DFT results

isolated Zr⁰–Pt⁰ atom pair, lowest-energy electronic solution found, vs. two non-interacting atoms | scalar-relativistic Hartree-Fock (remark: not checked against measurements) | pair potential V(r) at r = 0.35 Å 10507.0 eV | pair potential V(r) at r = 0.4 Å 7228.6 eV | pair potential V(r) at r = 0.45 Å 5058.2 eV | pair potential V(r) at r = 0.5 Å 3580.1 eV | pair potential V(r) at r = 0.6 Å 1928.0 eV | pair potential V(r) at r = 0.7 Å 1117.2 eV
amorphous In-Ga-Zn oxide (In:Ga:Zn = 3:1:1), O atom (bonded to 3 In and 1 Zn; to 2 In and 1 Zn without the defect; 1.91 Å from the defect) at an O vacancy holding one H (charge -1; as H on metal; the missing O was bonded to 2 In and 1 Zn; nearest metals In at 1.6 Å, In at 2.1 Å, In at 2.2 Å, Zn at 2.6 Å and Zn at 3.1 Å) | HSE06 on r2SCAN geometries (remark: such values missed their lab check; a learned potential made the glass; it may ionize in a larger cell; metals trap two of the electrons, and in HSE06 such forms are almost never as stable as charge +1) | C_Q(¹⁷O) 3.79 MHz